Computed values

When the neutral Mg vacancy (V_Mg) (site 1 of 3) in Mg3GaAlN4 (Cc) (36-atom cell) is calculated with HSE06 hybrid DFT (remark: doubtful: a label or description may not fit the structure that was computed), the calculated widest gap near the Fermi level is 2.652 eV, the calculated gap between filled and empty levels is 0.000 eV, the net spin moment of the cell is 2 μB and the largest spin moment on one atom is 0.247 μB.